- bare NiSi(010), in the setting Pnma, whose b is the shortest axis, surface Ni atom (bonded to 5 Si, and to Ta of the adsorbate; level with the adsorbate-free surface's top heavy atom) beside reacted Ta(NMe2)5 (split into C8H24N4Ta (on Ni and Si) and C2H6N (on Ni and Si)), coverage 0.44 per nm²: r2SCAN ΔSCF on r2SCAN+rVV10 geometries (remark: its lab check passed, but had no case like this; the thin slab distorts; the surface is metastable, as it has a lower form; its calibration, in a metal, may not carry over; other products may be lower) core-level Ni 2p3/2 binding energy (from the Fermi level, calibrated to one measured line) 853.36 eV